Compound  Symmetry  System  Functional  Remark  Result
wurtzite GaN  P63mc  Cd on Ga's site next to a vacancy of Ga, net spin 2 μB at charge -2 and 1 μB at charge -3  DD-r2SCAN + one-dimensional multiphonon theory with HSE06 coupling  the pair isn't bound at some charges; such values missed their lab check badly, and real capture can be far faster  direct multiphonon capture cross-section at 300 K (electron capture at charge -2) 5.6e-22 cm²
IGZO  -  O knock-on, layered Ga/Zn-ordered structure (b < a < c), PKA bonded to 3 In and 1 Zn, 182-atom supercell at 0 K, recoil about 3° off [100], 60° from aiming at a bonded neighbour, passing 0.9 Å from the In atom 3.9 Å ahead, one trajectory after a 14.3 eV recoil  HSE06 on r2SCAN geometries  not checked against measurements; may depend on the k-points and the cell's size  energy stored in the relaxed damage 6.33 eV
AlSb  F-43m  Fe on Al's site at the Sb core of the 30° Shockley partial, Burgers vector 1/6⟨112⟩, line along ⟨110⟩, glide plane (111), core structure: glide set, with its core atoms paired along the line, one defect per 17.5 Å of line  r²SCAN  not checked against measurements; includes the potential of a charged line, which depends on the cell  transition level above the bulk valence band (0/-1, at the core) 0.24 eV
amorphous Ga-Zn-O with Ga:Zn = 1:1  -  O atom (bonded to 2 Ga and 1 Zn; 2.68 Å from the defect) at an O vacancy (charge 0; the missing O was bonded to 2 Ga and 1 Zn; nearest metals Ga at 1.2 Å, Ga at 1.6 Å, Zn at 2.1 Å, Zn at 2.8 Å and Ga at 3.2 Å)  LAK on r2SCAN geometries  such values missed their lab check; a learned potential made the glass  quadrupole coupling C_Q of ¹⁷O 4.69 MHz
SiO₂(101) (α-cristobalite, 4.9 single silanols/nm²)  -  band of the O-H stretch of OH bonded to Hf and Si (one mode per cell) at the reacting site before the step Hf-O-H* + AlMe3 → Hf-O-AlMe2* + CH4 (earlier: HfCl4 binds at O-H and loses Cl as HCl, then H2O replaces the grafted group's Cl with OH, releasing HCl (three times)), cell area 1.6 nm²  rev-vdW-DF2  not checked against measurements  infrared intensity (per cell, field normal to the surface) 14 km/mol
bilayer of GaSe-type In2SSe (S-In-In-Se from the bottom) on GaSe-type In2SSe (Se-In-In-S from the bottom) sliding from AbbA BaaB to AbbA CbbC stacking  -  stacking listed bottom to top, anions in uppercase  r2SCAN+rVV10  not checked against measurements  peak interlayer shear stress (out of AbbA BaaB stacking) 375 MPa
gallium arsenide  -  molybdenum diffusing interstitially, path: the lowest for long-range travel, charge 0  r²SCAN  a change of spin could lower the barrier  migration barrier 1.24 eV
VCl₄ + SiH₄ → V(SiH₃)Cl₃ + HCl (silylation, gas phase)  -  -  transition-state theory with Eckart tunneling on PW6B95-D3(BJ)//ωB97X-D3(BJ)  not checked against measurements  log10 of the rate constant in cm³ molecule⁻¹ s⁻¹ (100 °C, high-pressure limit) -33.9; log10 of the rate constant in cm³ molecule⁻¹ s⁻¹ (200 °C, high-pressure limit) -29.3; log10 of the rate constant in cm³ molecule⁻¹ s⁻¹ (300 °C, high-pressure limit) -26.2; log10 of the rate constant in cm³ molecule⁻¹ s⁻¹ (400 °C, high-pressure limit) -24.1
monoclinic P21/c Hf₀.₅Zr₀.₅O₂ (001) sandwiched between O-terminated RuO₂(100) electrodes under short-circuit conditions  -  8 cation planes thick, ordered alloy, clamped to the polar phase's lattice, twofold axis a along the polar phase's long axis, rutile RuO2 strained to fit the film, abrupt single-domain model, planes counted from an interface, mean of both sides  r2SCAN+rVV10  not checked against measurements  mean cation Bader charge in cation plane 1 2.63 e; mean cation Bader charge in cation plane 2 2.66 e; mean cation Bader charge in cation plane 3 2.66 e; mean cation Bader charge in cation plane 4 2.66 e
amorphous 2:1:1 indium-gallium-zinc oxide  -  In atom (neighbours O at 2.08, 2.10, 2.12 and 2.38 Å; nearest metal Ga at 3.13 Å; 1.92 Å from the defect) with the most spin in its sphere at an O vacancy with one H 2.3 Å away (charge 0; as H on metal; the missing O was bonded to 4 In; the metals nearest to the vacant site are In at 1.9 Å, In at 2.3 Å, In at 2.6 Å, In at 2.8 Å and In at 3.5 Å)  LAK on r2SCAN geometries  not checked against measurements; a learned potential made the glass; the isotropic part lacks core polarization; this form is never the stable one in HSE06  isotropic ¹¹⁵In hyperfine coupling 3285 MHz; principal ¹¹⁵In hyperfine value (smallest in size) 3190 MHz; principal ¹¹⁵In hyperfine value (middle in size) 3194 MHz; principal ¹¹⁵In hyperfine value (largest in size) 3470 MHz
[Ru(C₆H₄O₂)₂(OH)(H₂O)]²⁻ dianion in the aqueous phase  -  octahedral, doublet, ligand bound by 4 phenolic O; ligand, in any protonation state: catecholate  ωB97M-V/SMD//B3LYP-D4 with no outer waters  -  HOMO energy -6.726 eV; LUMO energy (may be a diffuse state) 0.669 eV; continuum solvation energy -784.2 kJ/mol; dipole moment (about the center of mass) 8.58 D
amorphous 1:1:4 indium-gallium-zinc oxide  -  Zn atom (bonded to 4 O; 3.86 Å from the defect) at an O vacancy (charge +2; the missing O was bonded to 1 In, 1 Ga and 2 Zn; nearest metals Zn at 2.1 Å, Zn at 2.3 Å, Ga at 2.3 Å, In at 2.6 Å and Ga at 2.9 Å)  LAK on r2SCAN geometries  such values missed their lab check; a learned potential made the glass  quadrupole coupling C_Q of ⁶⁷Zn 13.4 MHz
anatase titanium dioxide  I4₁/amd, no. 141  chromium on the titanium site, charge -1, spin 3/2, about D2d symmetry, nucleus: Ti with 6 O at 1.90 to 2.01 Å, 3.01 Å from the atom with the most spin, mean of 4 alike  HSE06  hardly checked against measurements for such a metal  isotropic ⁴⁷Ti hyperfine coupling a -1.07 MHz; axial ⁴⁷Ti hyperfine coupling b (A∥ = a + 2b) -0.18 MHz
monoclinic HfO2  P21/c  La on Hf's site next to interstitial Cu, charge +1, spin 1/2, about C1 symmetry, nucleus: O with 1 Cu at 1.91 Å and 3 Hf at 2.13 to 2.20 Å, 1.91 Å from the atom with the most spin  HSE06  -  net p spin on the atom (in its PAW sphere) 0.081 electrons
wurtzite AlN  P63mc  Zn on Al's site next to Zn on Al's site, charge 0, spin 1, about Cs symmetry, nucleus: Zn with 4 N at 1.97 to 2.20 Å, part of the defect, 2.2 Å from the atom with the most spin  PBEsol on HSE06 geometries  not a gapped ground state in this method; sensitive to the k-mesh; the isotropic part lacks core polarization  isotropic ⁶⁷Zn hyperfine coupling a -11.5 MHz; axial ⁶⁷Zn hyperfine coupling b (A∥ = a + 2b) 2.40 MHz
bare Cu(111)  -  reaction AlCl3 → AlCl2* + Cl* (dissociative adsorption), 0.88 nm² cell  r2SCAN+rVV10  -  zero-point correction to the adsorption energy before reaction 0.00 eV; zero-point correction to the reaction energy (from the separated reactants to the product) -0.01 eV